First-principles data

At the LAK level, Rb2TeBr3ClI2 in Cm (remark: doubtful: it includes the strain energy of another functional's geometry) shows an energy of mixing from Rb2TeBr4I2 and Rb2TeCl4I2 in the I4/m structure of 2.111 meV/atom.